Calculated properties

orthorhombic Tl2AgSb (thallium silver antimonide) (space group Amm2), at a pressure of 0.5 GPa; DFT (r2SCAN); d_max from Sb to its first coordination shell 3.291 angstrom; (V − V_0)/V_0 -1.671 %
HgMnBr6 (space group C2/m); SCAN+rVV10; magnetization M 0.38 Bohr magnetons per atom
rhombohedral MgSnS3 (magnesium tin sulfide) (space group R-3); r2SCAN+D3(BJ); calculated energy gap 1.89 eV
tetragonal LaNbS4 (lanthanum niobium sulfide) (space group I41/a), lattice fixed to that of LaVS4; PBEsol0; calculated energy gap 2.67 eV
hexagonal ScLiO2 (scandium lithium oxide) (space group P63/mmc); MACE-MPA-0 (machine-learned potential) (remark: without LO-TO splitting); highest Γ-point phonon frequency 893 cm^-1
MAX-phase CGaTi2, (11-20)-plane biaxial strain: +1.5%; DFT (PBEsol); DOS within ~0.2 eV of E_F 0.336 states/eV per atom; total energy per atom referenced to zero strain 5.269 meV/atom; average in-plane stress (tensile positive) 4.939 GPa
Ca2NiAu3Ga4 (space group P-4m2); DFT (r2SCAN); a 4.215 angstrom; cell parameter along the c axis 10.84 angstrom; ρ_calc 8.700 g/cc; mean NN distance 2.673 angstrom
CsNa2PO4 (space group I-42m), on the lattice of CsNa2VO4; PET-MAD-S 1.6 (machine-learned potential); elastic modulus C44 11.44 GPa; isotropic Poisson ratio (VRH) 0.300; longitudinal wave velocity of the polycrystalline aggregate 4.079 km s⁻¹; v_t (polycrystal) 2.181 km s⁻¹; Debye temperature (elastic) 284.1 K
Ag2InGaSe4 (space group I-4); hybrid DFT (HSE06); ΔE_f -0.47 eV/atom
Co7Cu (space group Imm2); MACE-MPA-0 (machine-learned potential); G_Hill 83.68 GPa; polycrystalline Young's modulus (Hill) 218.4 GPa; isotropic Poisson ratio (VRH) 0.305; longitudinal wave velocity of the polycrystalline aggregate 5.763 km s⁻¹; v_t (polycrystal) 3.053 km s⁻¹; Debye temperature (elastic) 456.7 K
tetragonal Ta3B2 (tantalum boride) (space group P4/mbm); hybrid DFT (HSE06); DOS within ~0.2 eV of E_F 0.211 states/eV per atom; G_Hill 207.2 GPa; polycrystalline Young's modulus (Hill) 497.5 GPa; elastic modulus C11 582.6 GPa; elastic modulus C12 116.6 GPa; elastic modulus C13 148.4 GPa
AlGa3Ge4O14 (space group P1); DFT (PBEsol); volume per atom 12.0 Å³/atom
orthorhombic IrGe (iridium germanide) (space group Pnma); vdW-DF2; DOS within ~0.2 eV of E_F 0.490 states/eV per atom
tetragonal Mg2Co2Si (magnesium cobalt silicide) (space group P4/mbm); DFT (r2SCAN); ΔE_f -0.11 eV/atom
tetragonal Fe-Rh-Cu compound FeRhCu (space group P4/nmm); MACE-MPA-0 (machine-learned potential) (remark: without LO-TO splitting); highest Γ-point phonon frequency 214 cm^-1
orthorhombic ordered MnGa0.25Al0.75 (space group Pmmm), AFM, alternating (100) planes; DFT (PBEsol); volume per atom 12.6 Å³/atom